compound  symmetry  theory  result
Os$_{2}$Sm  P6$_{3}$/mmc  r2SCAN meta-GGA  reflectance (450 nm) 59 %; reflectance (550 nm) 61 %; reflectance (633 nm) 65 %; reflectance (650 nm) 65 %
SnGa$_{4}$Ba$_{4}$Se$_{12}$  P-42$_{1}$c  r2SCAN+rVV10  mean electron mass 0.95 m_e